{"compound": "wurtzite AlN", "space_group": "P63mc", "system": "C on N's site next to Zn on Al's site, charge -1, spin 1/2, about C3v symmetry, nucleus: N with 4 Al at 1.88 to 1.92 Å, 2.97 Å from the atom with the most spin, mean of 3 alike", "method": "r²SCAN on HSE06 geometries", "quadrupole coupling eQVzz/h of ¹⁴N [MHz]": 0.11, "net spin on the atom (in its Voronoi cell) [electrons]": 0.036}
{"compound": "wurtzite gallium nitride", "space_group": "P63mc", "system": "calcium-for-gallium substitution complexed with a zinc-for-gallium substitution (Ca_Ga–Zn_Ga), charge -1, spin 1/2, about Cs symmetry, nucleus: N with 3 Ga at 1.91 to 1.92 Å and 1 Zn at 2.00 Å, 3.11 Å from the atom with the most spin, mean of 2 alike", "method": "r²SCAN on HSE06 geometries", "quadrupole coupling eQVzz/h of ¹⁴N [MHz]": -0.68, "net spin on the atom (in its Voronoi cell) [electrons]": 0.034}